Calculations on MnMoNb₄ [P4/mmm] with DFT-r2SCAN yield a R(450 nm) of 61 %, a R(550 nm) of 62 %, a R(633 nm) of 63 % and a R(650 nm) of 63 %.

With DFT-r2SCAN, we obtain for GaVNbC [P6₃mc] a wavelength of the reflectance dip of 690 nm and a reflectance at the dip of 46 %.